Simulation summary

With r2SCAN+rVV10, we obtain for SnMoS3Se in P3m1 a volume per atom of 21.4 Å³ per atom.
With PBEsol, we obtain for the barium ruthenium tantalum oxide Ba2RuTaO6 in Fm-3m (+3% [001] uniaxial strain) a volume per atom of 13.3 Å³ per atom.
Calculations on Zr4PtZn intermetallic in C2/m with PW91 yield a volume per atom of 20.2 Å³ per atom.
With PBE+D3(BJ), we obtain for AlB5P6 in P-62m a volume per atom of 16.3 Å³ per atom.